Computed values

With DFT (PBE), we obtain for ordered In0.5Ga0.5N in #8 a unit cell dimension a of 12.59 Å, a b-axis lattice constant of 3.387 Å and a cell length c of 8.051 Å.